formula; case; method; remark; increase in s-electron count within the atomic sphere relative to the same atom without the defect
low-density amorphous structure of InGaZnO4 at 5.24 grams per cubic centimetre; "Zn atom (with a share of the trapped electrons; neighbours O at 1.95, 1.97 and 1.99 Å; nearest metal Ga at 2.44 Å; 1.52 Å from the defect) at an O vacancy (charge 0; the missing O was bonded to 2 Ga and 1 Zn; nearest metals Zn at 1.5 Å, Ga at 1.5 Å, Ga at 2.6 Å, In at 3.3 Å and In at 3.8 Å)"; r²SCAN; "a learned potential made the glass; includes a lasting rearrangement of the glass"; 0.05